First-principles data

rocksalt zirconium(III) nitride, -1% strain applied along the [110] axis; PET-OMAD-S (machine-learned potential); energy relative to the unstrained structure: 1.114 meV atom⁻¹; applied uniaxial stress (σ > 0 for tension): -3.015 GPa
NbMoS$_{4}$ (space group #187); PBE+D3(BJ); a-axis lattice constant: 3.226 Å; unit cell dimension c: 11.97 Å; D$_{calc}$: 4.881 g cm⁻³; average nearest-neighbor distance: 2.433 Å; minimum first-shell coordination distance d$_{min}$ of S: 2.415 Å; distance from S to its farthest first-shell neighbor: 2.451 Å
PtCs$_{2}$Br$_{3}$F$_{3}$ (space group #42); PET-MAD-S 1.6 (machine-learned potential); lowest zone-centre optic mode frequency (negative when imaginary): -34.09 cm-1
BiMnSbTe$_{4}$, 2D sheet; PBEsol; net magnetization: 0.71 μB per atom
CPb$_{3}$ (space group #115), (001)-plane biaxial strain: +1%; PBEsol; calculated electronic band gap: 0.00 eV
In2AlGaO6 (space group R3), under an applied pressure of 9 GPa; PBEsol; ΔV/V: -4.619 %
MnTaGe$_{4}$ (space group #12), -1.2% strain applied along the [010] axis; PET-OMat-S (machine-learned potential); energy relative to the unstrained structure: 0.671 meV atom⁻¹; applied uniaxial stress (σ > 0 for tension): -1.272 GPa
WZrS$_{2}$Se$_{2}$, 2D sheet; PBEsol; calculated electronic band gap: 0.00 eV
Pb$_{3}$SiC$_{2}$ (space group #156), external pressure of 3 GPa; PET-MAD-S 1.6 (machine-learned potential); volume per atom: 20.0 Å3/atom
ZnLaPO (space group #129), +1% biaxial strain parallel to (100), zero out-of-plane strain; r²SCAN; m$_{e}$*: 0.26 m_0
ScPbPBr2 (space group P-6m2), at 3 GPa; rVV10 (remark: without LO-TO splitting); highest Γ-point phonon frequency: 419 cm-1
SnGe$_{2}$Pb$_{2}$ (space group #160); PET-OMAD-S (machine-learned potential); bulk elastic modulus: 39 GPa